Simulation summary

When the N_O-N_O associate in polar orthorhombic HfO2 [No. 29] (charge +1, at a 3-fold site of O, C1 symmetry, local vibrational mode: the only one, mainly a stretch of N-N) is calculated with r2SCAN, the share of the mode's kinetic energy (on the other of the defect's two N) is 0.51 and the share of the mode's kinetic energy (on one of the defect's two N) is 0.48.
We ran r²SCAN+rVV10 on the reaction Zr(C2H5)2* + F* + C2H6(g) → Zr(C2H5)3* + HF(g) at a top Zr atom (originally bonded to 6 F) on non-crystalline ZrF4 (lateral cell area of 1.39 nm²) (remark: not checked against measurements; one site of one small amorphous model) and found that its reaction energy of the ligand's uptake is 2.84 eV.
We ran r2SCAN on an O atom (neighbours Ga at 1.83 Å (which has 4 O), In at 2.10 Å (2 O), In at 2.12 Å (6 O); 3.21 Å from the defect) at an O vacancy holding one H (charge 0; as H on metal; the missing O was bonded to 1 In, 1 Ga and 1 Zn; nearest metals Ga at 1.7 Å, Zn at 1.9 Å, In at 2.5 Å, In at 3.7 Å and In at 3.9 Å) in non-crystalline In–Ga–Zn oxide with [In]:[Ga]:[Zn] = 2:1:1 (remark: not checked against measurements; a learned potential made the glass; it may ionize in a larger cell; this form is never the stable one in HSE06) and found that its isotropic ¹⁷O hyperfine coupling is -51.5 MHz, its principal ¹⁷O hyperfine value (smallest in size) is -43.2 MHz, its principal ¹⁷O hyperfine value (middle in size) is -43.9 MHz and its principal ¹⁷O hyperfine value (largest in size) is -67.4 MHz.
We ran r²SCAN on HSE06 geometries on Cr on Ga's site in zinc-blende GaAs [F-43m] (charge 0, spin 3/2, about C3v symmetry, nucleus: Ga with 4 As at 2.44 to 2.46 Å, 3.97 Å from the atom with the most spin, mean of 3 alike) and found that its net spin on the atom (in its Voronoi cell) is 0.005 electrons.
When a Hf atom (in C9H17HfN2; bonded to 2 N and 5 C, and to F of the surface) of reacted HfCp(NMe2)3 (split into C9H17FHfN2 (with F from the slab, with no bond to the surface) and C2H6N (on Si)) on F/Si(100)-(2×1) (1 ML, one F per dimer atom) (at a coverage of 0.85/nm²) is calculated with PBEsol ΔSCF on r²SCAN+rVV10 geometries (remark: not checked against measurements; other products may be lower; less sure for a transition metal in a compound), the core-level Hf 4f7/2 binding-energy shift (relative to Hf bonded to 3 N and 5 C in gaseous HfCp(NMe2)3) is 1.01 eV.
When a single Al adatom on Al(111) with Cu in a quarter of its top layer is calculated with RPBE (remark: not checked against measurements; the added element's arrangement is assumed), the hopping diffusion barrier in the easiest direction is 0.546 eV and the barrier for exchange with a surface atom is 0.349 eV.
We ran r²SCAN+rVV10 on Cu2O(111) (initially clean) + 4.8 HBr(ads) per nm² (lateral cell area of 1.24 nm²) (remark: a rebuilt layer, which a real surface needn't reach) and found that its mean Bader charge before the modification (surface O bonded to 1 H of the added atoms) is -1.08 e, its mean Bader charge after the modification (surface O bonded to 1 H of the added atoms) is -1.21 e, its mean length of the intact back bonds to Cu before the modification (surface O bonded to 1 H of the added atoms) is 1.800 Å and its mean length of the intact back bonds to Cu after the modification (surface O bonded to 1 H of the added atoms) is 1.861 Å.
We ran RPBE at r²SCAN's lattice on the H_i-Zr_La associate in A-La2O3 (charge +2, C1 symmetry, local vibrational mode: the 2nd highest of 3 found about its light atoms, a bend or wag of H across its bond to O) (remark: the structure may be metastable in r2SCAN; further local modes may be missing) and found that its harmonic wavenumber is 1071 cm-1.
We ran r²SCAN + T-matrix and Boltzmann transport on a Gd_In center in bixbyite In2O3 [No. 206] (indium site of C2 point symmetry, uncharged, [defect] = 1 × 10²⁶ m⁻³) (remark: this method missed its lab check) and found that its mean phonon-defect scattering rate (0.5 THz) is 0.0068 ns⁻¹, its mean phonon-defect scattering rate (1 THz) is 0.12 ns⁻¹, its mean phonon-defect scattering rate (1.5 THz) is 0.86 ns⁻¹, its mean phonon-defect scattering rate (2 THz) is 4.9 ns⁻¹, its mean phonon-defect scattering rate (3 THz) is 29 ns⁻¹ and its mean phonon-defect scattering rate (4 THz) is 25 ns⁻¹.
We ran RPBE//rev-vdW-DF2 on *SiI2N(C(CH3)(NCH3))(CH3) → *Me-amd + *SiI2 on CoSi2(110) (Co/Si-term.) (Me-amd: N,N'-dimethylacetamidinate) and found that its activation barrier from the adsorbed reactant is 0.49 eV.
We ran LAK on r²SCAN geometries on an O atom (bonded to 4 In; 3.24 Å from the defect) at interstitial H (charge +1; as a hydroxyl; nearest metals Ga at 2.4 Å, Ga at 2.6 Å, Ga at 2.6 Å, In at 2.6 Å and In at 2.9 Å) in non-crystalline In–Ga–Zn oxide with [In]:[Ga]:[Zn] = 3:2:1 (remark: such values missed their lab check; a learned potential made the glass) and found that its quadrupole coupling C_Q of ¹⁷O is 3.49 MHz.
When an O atom (bonded to 3 Ga; 3.02 Å from the defect) at an O vacancy with two H 2.7 and 4.2 Å away (charge +2; as one H on metal and a hydroxyl; the missing O was bonded to 3 Ga; the metals nearest to the vacant site are Ga at 2.0 Å, Ga at 2.1 Å, Ga at 2.4 Å, Ga at 2.8 Å and Ga at 3.4 Å) in amorphous Ga-Zn-O with Ga:Zn = 5:1 is calculated with HSE06 on r²SCAN geometries (remark: such values missed their lab check; a learned potential made the glass), the quadrupole coupling C_Q of ¹⁷O is 4.60 MHz.
When an isolated Tc⁰–Re⁰ atom pair (spin-polarized (unrestricted), lowest state found) is calculated with scalar-relativistic MP2 (remark: less sure, as one determinant describes the pair poorly; unlike r2SCAN's), the net number of unpaired spins (1.6 Å apart) is 0.00.
We ran r2SCAN on Mn migration by the vacancy mechanism in Hf [P63/mmc] (on Hf's site, paired with a vacancy of Hf) and found that its magnetic moment of Mn (in the lowest state) is 3.98 μB, its relaxation volume (in the lowest state) is -13.9 Å³ and its shortest Mn-Hf distance (in the lowest state) is 3.05 Å.
We ran RPBE//rev-vdW-DF2 on the reaction Al(CH3)2Cl* → Al(CH3)Cl* + CH3* on Al-terminated θ-CuAl2(001) precovered with 1.1 iPr-amd per nm² (1.83 nm² cell, iPr-amd: N,N'-diisopropylacetamidinate) and found that its activation barrier from the adsorbed reactant is 0.52 eV and its energy of the transition state relative to the gas-phase reactant is 0.39 eV.
We ran r2SCAN on Os on Sn's site in rutile SnO2 [P42/mnm] (net spin 2 μB at charge +2 and 3 μB at charge +1, in a metastable form at charge +2) (remark: a lower electronic state was found; such values missed their lab check) and found that its emission width at 0 K (electron capture at charge +2) is 0.49 eV.
We ran r2SCAN on vacancy-mediated Li diffusion in ZrB2 [No. 191] (on the Zr sublattice, in a pair with one Zr vacancy) (remark: not checked against measurements; a lower, disordered structure isn't counted; activation energies built on it missed their lab check) and found that its migration barrier (within the (001) plane) is 4.41 eV, its upper bound on the migration barrier (in all three dimensions) is 8.09 eV and its top of the highest hop in which the guest moves (above the lowest guest-vacancy pair) is 1.30 eV.
We ran ωB97M-V/SMD//B3LYP-D4 on the aqueous cleavage of the Si-O bond of Si((CH2)3NH2)(OH)2-OSiH3 (a cluster model of a low-k film or a silane's monolayer) by water (helped by H3PO4) (associative attack at 1 molar etchant, with 3 more water molecules included explicitly) (remark: this method missed its lab check; the change with temperature is unreliable) and found that its Gibbs energy barrier at 80 °C (largest rise from the reactants or any minimum reached first) is 67.0 kJ/mol, its log10 of the Eyring rate per bond in s⁻¹ (80 °C, 1 mol/L of etchant) is 3.0, its Gibbs energy barrier at 160 °C (largest rise from the reactants or any minimum reached first) is 68.9 kJ/mol and its log10 of the Eyring rate per bond in s⁻¹ (160 °C, 1 mol/L of etchant) is 4.7.
When a Ge3≡Ge• dangling bond near the Al2O3/Ge(001) interface (0.6 Å into the Ge from interface 2, the lower (001) face of Ge against Al2O3, total charge 0, reaction: among the atoms of Ge• + HCl, a step that breaks O-Al, Al-Cl, O-H and Al-Cl and forms Ge-Cl, Ge-H and Al-O) is calculated with LC-ωPBE (remark: one path at one site in one model; not checked against measurements), the energy of the initial state relative to the neutral dangling bond alone and HCl in the gas is -1.21 eV and the energy of the final state relative to the neutral dangling bond alone and HCl in the gas is 0.89 eV.
We ran G0W0@ωB97X-D3(BJ)//ωB97X-D3(BJ) on gaseous Zr(vinyl)(OMe)3 (name: trimethoxo(vinyl)zirconium) (remark: not checked against measurements) and found that its binding energy of occupied level 7 (counted from the highest, with levels of like energy grouped) is 14.8 eV, its binding energy of occupied level 8 (counted from the highest, with levels of like energy grouped) is 15.1 eV, its binding energy of occupied level 9 (counted from the highest, with levels of like energy grouped) is 15.3 eV, its binding energy of occupied level 10 (counted from the highest, with levels of like energy grouped) is 15.4 eV, its binding energy of occupied level 11 (counted from the highest, with levels of like energy grouped) is 15.4 eV and its binding energy of occupied level 12 (counted from the highest, with levels of like energy grouped) is 17.9 eV.
We ran RPBE on r²SCAN geometries on Pt impurity in IrSi [No. 62] (chemical-potential range limited by precipitation of the pure elements or by vacancies forming spontaneously, without other compounds as competing phases) (remark: the same calculation in r2SCAN missed its lab check; this route is in doubt) and found that its equilibrium activation energy of diffusion by Ir vacancies, from its most stable site (Ir-rich) is 4.39 eV, its equilibrium activation energy of diffusion by Si vacancies, from its most stable site (Ir-rich) is 3.88 eV, its equilibrium activation energy of diffusion by Ir vacancies, from its most stable site (Si-rich) is 3.06 eV and its equilibrium activation energy of diffusion by Si vacancies, from its most stable site (Si-rich) is 7.86 eV.
We ran r2SCAN on a Ga atom (bonded to 5 O; 3.52 Å from the defect) at interstitial H (charge +1; as a hydroxyl; nearest metals Ga at 2.3 Å, In at 2.6 Å, In at 2.6 Å, Ga at 2.7 Å and Ga at 2.7 Å) in amorphous In-Ga-O with In:Ga = 1:2 (remark: not checked against measurements; a learned potential made the glass; without the cell's charged background, about 0.2 eV higher per unit of positive charge; with the core hole its sign may differ) and found that its initial-state Ga 1s binding-energy shift (relative to its element's mean in the defect-free film) is 0.45 eV and its initial-state Ga 1s binding-energy shift (relative to the same atom without the defect) is 0.26 eV.
When the transition state in the aqueous cleavage of the Ge-Si bond of Ge(OH)-Si at a corner of a ten-atom cage cut from silicon and capped with H, as on a (111) face, with Si elsewhere (a cluster model of SiGe) by F⁻ (3 further explicit waters, etchant at 1 mol/L, direct path with no adduct; at this point: Ge-F forms, Ge-Si breaks and H transfer) is calculated with ωB97M-V/SMD//B3LYP-D4, the intrinsic atomic orbital charge on the central Ge is 0.90 e, the intrinsic atomic orbital charge on the leaving Si is -0.06 e and the Ge-F Wiberg bond order (forming bond) is 0.56.
We ran DD-PBE0 on HSE06 geometries on a Ca_Al center in AlN (charge 0, spin 1/2, about Cs symmetry, nucleus: Al with 4 N at 1.88 to 1.90 Å, 3.27 Å from the atom with the most spin) and found that its quadrupole coupling eQVzz/h of ²⁷Al is 1.80 MHz and its net spin on the atom (in its Voronoi cell) is -0.001 electrons.
We ran rev-vdW-DF2 on the reaction AlCpCl* → Al(Cp)* + Cl* on Al-terminated D023-ZrAl3(110) and found that its Al-Cl distance in the transition state (breaking bond) is 3.18 Å, its magnitude of the transition state's imaginary frequency (rigid slab) is 47 cm-1, its net Bader charge on the adsorbate in the transition state is -0.83 e and its zero-point correction to the forward barrier is 0.00 eV.
When the gas-phase dissociation VCp(OH)⁻ → V(OH)⁻ + Cp is calculated with ωB97M-V//ωB97X-D3(BJ) (remark: not checked against measurements; the ion is at best metastable), the dissociation energy at 0 K is 3.52 eV.
We ran r²SCAN+rVV10 on the reaction Si-O + HCl → Si-Cl + H-O of one molecule with one Si-O bond in low-density amorphous SiO2 (attack on the Si of an SiO4 unit at one 1.62 Å bond chosen for a low saddle point, leaving O shared by 2 Si with a bridging angle of 123°) (remark: barely checked against measurements; the glass is a bond-switching model; probably about 0.2 eV too low, to judge by coupled cluster on molecules; the attacked bond doesn't fully break) and found that its transition-state energy (relative to the free gas and the empty glass) is 0.60 eV and its activation barrier (from the molecule's lowest state beside the bond) is 0.95 eV.
When Si–O bond cleavage in Si(OH)3-OH by F⁻ in aqueous solution (associative attack at 1 molar etchant, with 2 more water molecules included explicitly) is calculated with LC-ωPBE-D3(BJ)/SMD//B3LYP-D4 (remark: this method missed its lab check), the Gibbs energy barrier at 25 °C (largest rise from the reactants or any minimum reached first) is 71.7 kJ/mol and the log10 of the Eyring rate per bond in s⁻¹ (25 °C, 1 mol/L of etchant) is 0.2.
When a •Si≡O_3 centre near the Si(001)/SiO2 interface (model 2) (2.6 Å into the amorphous SiO2 from interface 1, total charge 0, reaction: Si-H + H2S → Si-SH + H2) is calculated with HSE06 (remark: one path at one site in one model; more than one step, with one saddle converged; not checked against measurements), the energy of the transition state relative to the neutral passivated site alone and H2S in the gas is 2.75 eV.
When the gas-phase ligand-exchange reaction MoH2Cl3 + SiH4 → MoH3Cl2 + SiH3Cl is calculated with PBE0-D3(BJ)//ωB97X-D3(BJ) (remark: not checked against measurements), the reaction enthalpy at 298 K is 16.6 kJ/mol.
When a Si3≡Si• dangling bond near the HfSiO4/Si(001) interface (0.6 Å into the Si from interface 1, the upper (001) face of Si against HfSiO4, total charge +1, reaction: Si-H + H in a bond of the channel → bare Si + H2) is calculated with r2SCAN (remark: one path at one site in one model; the H2 is bound to the site; the reactants have a lower arrangement; only H's modes are counted; the same calculation in HSE06 missed its lab check), the zero-point correction to the forward barrier (with hydrogen) is -0.072 eV, the zero-point correction to the forward barrier (with deuterium) is -0.051 eV, the zero-point correction to the reverse barrier (with hydrogen) is -0.047 eV, the zero-point correction to the reverse barrier (with deuterium) is -0.033 eV, the zero-point correction to the reaction energy (with hydrogen) is -0.025 eV and the zero-point correction to the reaction energy (with deuterium) is -0.018 eV.
When the wet-etch step in which H3PO4 in water breaks the Ge-O bond of the GeO2 cluster model Ge(OH)3-OGe(OH)3 (associative attack at 1 molar etchant, with 4 more water molecules included explicitly) is calculated with B3LYP-D4/C-PCM (remark: this method missed its lab check), the Gibbs energy rise at 25 °C (between the two points that set ωB97M-V's barrier) is 11.8 kJ/mol.